DFT results

PBEsol gives CuAu-ordered Ga2SbAs [P-4m2] a Hill shear modulus of 35.38 GPa, a polycrystalline Young's modulus (Hill) of 88.64 GPa, a highest Γ-point phonon frequency of the simulation cell of 239.5 cm⁻¹, an enthalpy of mixing ΔH_mix from the F-43m end members GaSb and GaAs of 31.08 meV atom⁻¹, a ν_H of 0.253 and a polycrystalline longitudinal elastic wave velocity v_l of 4.425 km/s.

PBEsol predicts that TiMo3 [P2/m] has a bulk modulus K of 235 GPa.